At the PBEsol level, Fe7Co3 (P3m1) (remark: doubtful: it relaxed to a cell whose proportions differ from the given one's by over 8%) shows a volume of 10.0 Å³/atom.

At the PBEsol level, Co3MgO12V4 (Im-3) (remark: doubtful) shows a volume of 9.3 Å³/atom.

According to r2SCAN, Cu3CaTe4 (P-43m) has a volume of 26.2 Å³/atom.

At the MACE-MPA-0 (machine-learned potential) level, Cu4Pd3Pt (P4/mmm) (P4/mmm atomic arrangement with 33% mixed pairs) shows a volume of 13.8 Å³/atom.

At the MACE-MPA-0 (machine-learned potential) level, Bi2HgSn (Pmmn) shows a volume of 30.2 Å³/atom.

At the EAM (force field) level, Fe4MoTa (P-3m1) shows a volume of 13.1 Å³/atom.

According to HSE06, CuInO6Si2 (R3) has a volume of 9.7 Å³/atom.

At the r2SCAN level, MgIn2Se4 (I-4) shows a volume of 28.8 Å³/atom.